Computed values

formula; symmetry; system; method; remark; result; experimental value
CaMgNiGa2; P4/mmm; pressurized to 1.5 GPa; r²SCAN; -; "lattice constant a 4.556 Å; lattice constant c 4.664 Å; density 4.503 g/cm³; mean distance to the nearest neighbour 2.477 Å; shortest distance from Ca to its first shell of neighbours 3.221 Å; longest distance from Ca to its first shell of neighbours 3.260 Å"; -
Ru2Ge3; R-3c; -0.5% equibiaxial strain in (10-10); HSE; -; "theoretical smallest direct gap 1.041 eV; energy relative to the unstrained cell 0.770 meV/atom; mean in-plane stress, positive in tension -1.391 GPa"; unstrained Ru2Ge3 (high-temperature, P-4c2): band gap 0.34 eV (thermal gap)
CHN5O3; Cc; -; PBE0; -; theoretical smallest direct gap 5.645 eV; -
HgF; F-43m; -; r²SCAN+D3(BJ); -; "density 8.521 g/cm³; mean distance to the nearest neighbour 2.404 Å; lattice constant a 5.552 Å; shortest distance from Hg to another atom 2.404 Å"; HgF (I4/mmm): density 8.73 g/cm³ (given as specific gravity)
Sr2RuCuZn6; C2/m; +3% biaxial strain in the (001) plane; GGA-PBEsol; -; volume 20.6 Å³/atom; -
FeIr2Al3; P4/mmm; -; r²SCAN; -; energy of formation -0.80 eV/atom; -
Ga3BAs4; P3m1; -; LDA; -; volume 19.9 Å³/atom; -
Mn3PO7; R3m; -; GGA-PBEsol; -; net moment 1.09 μB/atom; -
BaRh3Sn2; P6/mmm; -1% equibiaxial strain in (11-20); r²SCAN; doubtful; energy relative to the unstrained cell 3.151 meV/atom; -
ordered Mg0.5Cd0.5Se; C2/m; constrained to the MgPbSe2 lattice; r²SCAN; -; "mean distance to the nearest neighbour 2.904 Å; mean distance from the Cd site to its 6 nearest neighbours 2.951 Å"; -
BaSrRhSn; R3m; -; r²SCAN; doubtful; lattice constant c 26.04 Å; -
MgIn2GeN4; I-42m; -; RPA@r²SCAN; -; energy of formation -0.33 eV/atom; -